Computed values

According to TASK, C_O with added F near the a-Al2O3/a-InGaZnO4 interface (2.8 Å into the amorphous InGaZnO4 from interface 1) (remark: one site in one model; shallow levels aren't counted; includes a wider rearrangement of the stack) has a stable charge with the Fermi level at the VBM of amorphous InGaZnO4 of 4 e and a stable charge with the Fermi level at the CBM of amorphous InGaZnO4 of 3 e.
At the HSE level, an O vacancy near the interface of amorphous SiO2 on amorphous InGaZnO4 (3.1 Å into the amorphous InGaZnO4 from interface 2) (remark: one site in one model; shallow levels aren't counted; a lower structure may be missing) shows a stable charge with the Fermi level at the VBM of amorphous InGaZnO4 of 2 e and a stable charge with the Fermi level at the CBM of amorphous InGaZnO4 of 0.00 e.